Simulation summary

crystal	case	functional	remark	result
zinc(II) oxide	$\mathrm{N_{O}}$ defect, charge +1, spin 1, about C1 symmetry, nucleus: Zn with 3 O at 1.93 to 1.96 Å and 1 N at 2.01 Å, 2.01 Å from the atom with the most spin, mean of 2 alike	HSE06	this charge is never the stable one	net spin on the atom (in its Voronoi cell) 0.032 electrons; net s spin on the atom (in its PAW sphere) -0.009 electrons; net p spin on the atom (in its PAW sphere) -0.002 electrons; net d spin on the atom (in its PAW sphere) 0.041 electrons
alpha-quartz silicon dioxide	$\mathrm{B_{Si}}$-$\mathrm{C_{O}}$, charge 0, spin 1/2, about C1 symmetry, nucleus: Si with 3 O at 1.62 to 1.63 Å and 1 C at 1.85 Å, 1.85 Å from the atom with the most spin	r2SCAN on HSE06 geometries	-	net spin on the atom (in its Voronoi cell) 0.028 electrons